DFT results

We ran PBEsol (partly with r2SCAN force constants) + T-matrix on As on O's site in MgO in Fm-3m (charge -1) (remark: not checked against measurements; the defect's scattering is probably a little low; a charged defect's resonance can depend on the cell's size) and found that its lowest-lying phonon scattering resonance frequency, phase-shift derived, sharp or broad is 4.5 THz.